Relaxed structures from a DFT study of these cases:
- atomic F on the Mo(111) surface; 1.9 F atoms/nm²
- subsurface interstitial F under the Mo(111) surface; 1.9 F atoms/nm²
- inward diffusion of F at the Mo(111) surface; 1.9 F atoms/nm²
- outward diffusion of F at the Mo(111) surface; 1.9 F atoms/nm²
- the transition state for diffusion of F into the Mo(111) surface; 1.9 F atoms/nm²

They can include metastable forms, forms that only their symmetry keeps from distorting, and reference structures, such as a clean host or a free molecule. Many lattices were held, and may come from another functional. Learned potentials proposed many of the starting structures, and made any amorphous part.

A slab (1 F and 36 Mo atoms), relaxed in rev-vdW-DF2 with the first 9 atoms held:
37
Lattice="7.7127 0 0 -3.8564 6.6794 0 0 0 23.5" pbc="T T F"
Mo 2.571 0 5.5
Mo -1.286 2.227 5.5
Mo 2.571 4.453 5.5
Mo 5.142 0 6.409
Mo 1.286 2.227 6.409
Mo -2.571 4.453 6.409
Mo 0 0 7.318
Mo 3.856 2.227 7.318
Mo 0 4.453 7.318
Mo 2.573 0.004 8.078
Mo 6.423 2.226 8.078
Mo 2.573 4.449 8.078
Mo 5.14 0.003 9.048
Mo 1.289 2.226 9.048
Mo 5.14 4.45 9.048
Mo 0 0 9.961
Mo 3.856 2.226 9.983
Mo 0 4.453 9.961
Mo -1.271 2.226 10.889
Mo 2.564 4.466 10.889
Mo -1.293 6.667 10.889
Mo 1.285 2.227 11.807
Mo -2.57 4.454 11.806
Mo 1.286 6.679 11.807
Mo 3.857 2.227 12.647
Mo 0 0 12.716
Mo 0 4.453 12.716
Mo 2.594 0.04 13.67
Mo 6.381 2.227 13.671
Mo 2.594 4.414 13.67
Mo 5.132 0.017 14.433
Mo 1.306 2.227 14.433
Mo 5.132 4.436 14.433
Mo 0 0 15.147
Mo 0.001 4.452 15.147
Mo 3.855 2.227 15.324
F 3.864 2.237 17.223

A slab (1 F and 36 Mo atoms), relaxed in rev-vdW-DF2 with the first 9 atoms held:
37
Lattice="7.7127 0 0 -3.8564 6.6794 0 0 0 23.5" pbc="T T F"
Mo 2.571 0 5.5
Mo -1.286 2.227 5.5
Mo 2.571 4.453 5.5
Mo 5.142 0 6.409
Mo 1.286 2.227 6.409
Mo -2.571 4.453 6.409
Mo 0 0 7.318
Mo 3.856 2.227 7.318
Mo 0 4.453 7.318
Mo -1.285 2.225 8.072
Mo 2.571 4.452 8.071
Mo -1.285 6.679 8.072
Mo 5.139 0.004 9.063
Mo 1.286 2.225 9.052
Mo -2.569 4.452 9.052
Mo 3.856 2.226 9.958
Mo 0.001 4.45 9.958
Mo -3.855 6.677 9.958
Mo -1.281 2.223 10.887
Mo 2.571 4.453 10.885
Mo -1.285 6.674 10.887
Mo 1.291 2.228 11.8
Mo 5.137 4.448 11.799
Mo 1.293 6.666 11.791
Mo 3.863 2.215 12.715
Mo 0.005 4.46 12.722
Mo 3.848 6.678 12.721
Mo 2.581 0.001 13.641
Mo 6.421 2.217 13.641
Mo 2.561 4.469 13.679
Mo 1.304 2.23 14.428
Mo 5.129 4.439 14.428
Mo 5.141 0.001 14.495
Mo 3.858 2.224 15.202
Mo -0.03 4.392 15.169
Mo -3.79 6.674 15.169
F 4.689 0.78 16.493

A slab (1 F and 36 Mo atoms), relaxed in rev-vdW-DF2 with the first 9 atoms held:
37
Lattice="7.7127 0 0 -3.8564 6.6794 0 0 0 23.5" pbc="T T F"
Mo 2.571 0 5.5
Mo -1.286 2.227 5.5
Mo 2.571 4.453 5.5
Mo 5.142 0 6.409
Mo 1.286 2.227 6.409
Mo -2.571 4.453 6.409
Mo 0 0 7.318
Mo 3.856 2.227 7.318
Mo 0 4.453 7.318
Mo 2.583 0.004 8.052
Mo -1.269 2.216 8.094
Mo 2.595 4.453 8.051
Mo 5.039 4.388 8.913
Mo 5.149 0.013 9.08
Mo 1.31 2.214 9.068
Mo 0.262 4.391 9.93
Mo 7.68 0.042 10.024
Mo 3.87 2.247 10.041
F -1.589 4.979 10.563
Mo 2.617 0.27 11.036
Mo 6.432 2.173 10.979
Mo 2.59 4.465 10.972
Mo 5.144 0.008 11.927
Mo 1.274 2.261 11.941
Mo 4.984 4.392 12.15
Mo 7.697 0.019 12.845
Mo 3.837 2.232 12.887
Mo -0.025 4.464 12.893
Mo 6.417 2.231 13.85
Mo 2.529 4.452 13.874
Mo -1.324 6.642 13.861
Mo 5.131 0.012 14.57
Mo 1.267 2.221 14.58
Mo 5.101 4.436 14.657
Mo 7.662 0.02 15.309
Mo 3.814 2.175 15.334
Mo 0.024 4.447 15.31

A slab (1 F and 36 Mo atoms), relaxed in rev-vdW-DF2 with the first 9 atoms held:
37
Lattice="7.7127 0 0 -3.8564 6.6794 0 0 0 23.5" pbc="T T F"
Mo 2.571 0 5.5
Mo -1.286 2.227 5.5
Mo 2.571 4.453 5.5
Mo 5.142 0 6.409
Mo 1.286 2.227 6.409
Mo -2.571 4.453 6.409
Mo 0 0 7.318
Mo 3.856 2.227 7.318
Mo 0 4.453 7.318
Mo 2.572 0.002 8.067
Mo -1.287 2.228 8.082
Mo 2.573 4.453 8.082
Mo 5.159 0 9.056
Mo 1.278 2.241 9.058
Mo -2.571 4.452 9.07
Mo 3.855 2.221 9.966
Mo -0.007 4.459 9.973
Mo -3.85 6.675 9.972
Mo 2.614 0.076 10.782
Mo -1.284 2.23 10.891
Mo 2.573 4.454 10.891
Mo 1.259 2.264 11.808
Mo 5.091 4.366 11.807
Mo 1.333 6.675 11.808
Mo 7.683 0.015 12.795
Mo 3.82 2.167 12.758
Mo 0.029 4.435 12.795
F -1.604 6.127 12.787
Mo 6.399 2.192 13.674
Mo 2.552 4.411 13.675
Mo 1.233 2.244 14.474
Mo 5.043 4.286 14.519
Mo 1.328 6.645 14.474
Mo -1.307 6.641 14.839
Mo 3.828 2.179 15.29
Mo -0.032 4.42 15.274
Mo 3.841 6.637 15.274

A slab (1 F and 36 Mo atoms), relaxed in rev-vdW-DF2 with the first 9 atoms held:
37
Lattice="7.7127 0 0 -3.8564 6.6794 0 0 0 23.5" pbc="T T F"
Mo 2.571 0 5.5
Mo -1.286 2.227 5.5
Mo 2.571 4.453 5.5
Mo 5.142 0 6.409
Mo 1.286 2.227 6.409
Mo -2.571 4.453 6.409
Mo 0 0 7.318
Mo 3.856 2.227 7.318
Mo 0 4.453 7.318
Mo 2.593 0 8.063
Mo 6.414 2.236 8.085
Mo 2.573 4.461 8.08
Mo 5.128 0.002 9.049
Mo 1.276 2.211 9.04
Mo -2.568 4.447 9.084
Mo 0.134 0.058 9.84
Mo 3.847 2.212 9.989
Mo -0.014 4.452 9.995
Mo -1.306 2.28 10.935
Mo 2.5 4.213 10.868
Mo -1.307 6.676 10.951
F 2.907 6.117 11.468
Mo 1.267 2.218 11.907
Mo -2.531 4.411 11.919
Mo 4.882 0.08 11.963
Mo 3.833 2.24 12.834
Mo -0.004 4.448 12.833
Mo 0.143 0.064 13.085
Mo -1.281 2.228 13.806
Mo 2.575 0.013 13.875
Mo 2.57 4.419 13.868
Mo 5.182 0 14.574
Mo 1.311 2.274 14.63
Mo 5.148 4.422 14.586
Mo 3.894 2.214 15.317
Mo -0.008 4.479 15.297
Mo 0.023 0.014 15.425
